DFT results

[PET-MAD-S 1.6 (machine-learned potential)] monoclinic ordered Ge0.5Si0.5O2 (P21, no. 4), +0.8% [001] uniaxial strain: cell volume per atom = 14.6 Å^3/atom